Task: estimate the r²SCAN result for GdCa2SbO6 (Pc).
Answer: site moments (Gd) 6.86 μB

Task: estimate the r²SCAN result for the Sr-Zn-Al compound SrZnAl (C2/m).
Answer: bulk modulus 40 GPa

Task: estimate the GW (G₀W₀@HSE06) result for Y2CrVO8 (yttrium chromium vanadium oxide) (F222).
Answer: theoretical least direct gap 2.89 eV, theoretical band gap with spin-orbit coupling 2.64 eV, distance between the two spins' valence tops 2.00 eV, distance between the two spins' conduction bottoms 0.54 eV, quasiparticle weight at valence top 0.76 and quasiparticle weight at conduction bottom 0.76

Q: What does r²SCAN give for RhGa5 (Cmcm)?
A: The colour CIELAB (L*) is 81, the colour CIELAB (a*) is -1, the colour CIELAB (b*) is -1 and the colour CIELAB (C*) is 1.